{"formula": "MgZnTeS", "sg": "R3m", "xc": "r2SCAN meta-GGA", "electronic permittivity by r2SCAN": 5.56}
{"formula": "CF5MnO3Sr2", "sg": "#14", "xc": "r²SCAN+U", "volume [Å³/atom]": 13.4}
{"formula": "stannite Cu2SiTe4Zn", "sg": "#121", "case": "temperature: 300", "xc": "HSE06 hybrid DFT", "lattice thermal conductivity in its best direction at 300 K by the Boltzmann equation in HSE06 [W/(m K)]": 7.75, "mean lattice thermal conductivity with one isotope of each element at 300 K by the Boltzmann equation in HSE06 [W/(m K)]": 7.37, "share of the heat-carrying phonons' scattering that is by four-phonon collisions at 300 K by the Boltzmann equation in HSE06 [%]": 15.1, "free path beyond which half of the heat is carried at 300 K by the Boltzmann equation in HSE06 [nm]": 127.0, "lattice thermal conductivity along a at 300 K by the Boltzmann equation in HSE06 [W/(m K)]": 7.75, "lattice thermal conductivity along b at 300 K by the Boltzmann equation in HSE06 [W/(m K)]": 7.75}
{"formula": "AlO6Sc3", "sg": "#148", "xc": "r²SCAN0", "formation energy [eV/atom]": -3.81}
{"formula": "ScPt2Si", "sg": "Cmcm", "case": "(131) surface", "xc": "r²SCAN+rVV10", "work function [eV]": 4.35}
{"formula": "Mn2PdS4", "sg": "Fd-3m", "xc": "r2SCAN meta-GGA", "volume [Å³/atom]": 17.8}
{"formula": "MnFeB", "sg": "C2/m", "xc": "r2SCAN meta-GGA", "shear modulus [GPa]": 135, "Young's modulus [GPa]": 324}
{"formula": "CuIn3Mg4", "sg": "#123", "xc": "r2SCAN meta-GGA", "shear modulus [GPa]": 17, "Young's modulus [GPa]": 47}
{"formula": "N4NaZr3", "sg": "#221", "xc": "r2SCAN meta-GGA", "volume [Å³/atom]": 11.9}
{"formula": "Bi2Pd3S2", "sg": "#12", "xc": "G0W0 from r²SCAN", "lifetime of electrons at 2 eV by G0W0 [fs]": 5.3, "inelastic mean free path of electrons at 2 eV by G0W0 [nm]": 1.7, "inelastic mean free path of electrons at 5 eV by G0W0 [nm]": 1.74, "lifetime of holes at 2 eV by G0W0 [fs]": 9.6, "inelastic mean free path of holes at 2 eV by G0W0 [nm]": 1.4}
{"formula": "C4MoTa4", "sg": "#87", "xc": "r2SCAN meta-GGA", "formation energy [eV/atom]": -0.62}
{"formula": "sulvanite-type copper tantalum sulfide", "xc": "derived from AMSET without the carriers' screening of phonons (r²SCAN's bands fitted to HSE06's, with spin-orbit coupling), and from the phonons' Boltzmann equation (r²SCAN)", "peak figure of merit with holes at 600 K for the lattice scaled from 300 K": 0.597}